{"formula": "Cd2Zn2TeS3", "sg": "Cm", "xc": "PBEsol+D3(BJ)", "remark": "doubtful: it includes the strain energy of another functional's geometry", "mixing energy relative to CdZnTe2 and CdZnS2 in the P3m1 structure [meV/atom]": 36.66}